Task: estimate the r2SCAN+rVV10 result for NaLaS2 in R-3m.
Answer: heat of formation -2.11 eV atom⁻¹

Q: What does DFT-r2SCAN give for BeP2O5F2 in I213, cubic?
A: The heat of formation is -2.61 eV atom⁻¹.

Task: estimate the r2SCAN+rVV10 result for W3Se2Br12 in P-1, triclinic.
Answer: heat of formation -0.47 eV atom⁻¹

Task: estimate the DFT-r2SCAN result for NaAlSn2S6 in Fdd2, orthorhombic.
Answer: heat of formation -0.81 eV atom⁻¹

Q: What does DFT-r2SCAN give for ScGa(BO3)2 in R-3, rhombohedral?
A: The heat of formation is -2.81 eV atom⁻¹.

Task: estimate the HSEsol result for Cs2Hg6S7 in P42nm, tetragonal.
Answer: heat of formation -0.48 eV atom⁻¹

Q: What does r2SCAN+U give for Rb2WTcO6 in Fm-3m, cubic?
A: The heat of formation is -2.03 eV atom⁻¹.

Q: What does DFT-PBE give for Si9H in P-3m1, trigonal?
A: The heat of formation is 0.02 eV atom⁻¹.